First-principles data

| compound | space group | case | method | remark | result |
|---|---|---|---|---|---|
| orthorhombic antimony sulfide | - | - | TASK | - | directional harmonic mean hole mass ⟨1/m_h*⟩⁻¹ 0.599 m₀ |
| Mn7Pb | Fm-3m, no. 225 | lattice parameters set to Mn7Ge values | DFT (PBEsol) | doubtful | magnetic moment per atom 0.75 Bohr magnetons per atom |
| Cl7InSe | P1, no. 1 | - | r2SCAN+rVV10 | doubtful: it includes the strain energy of another functional's geometry | E_form -0.87 eV/atom |
| Co2CrGe | P4/mmm, no. 123 | - | OFR2 | - | magnetic moment per atom 1.00 Bohr magnetons per atom |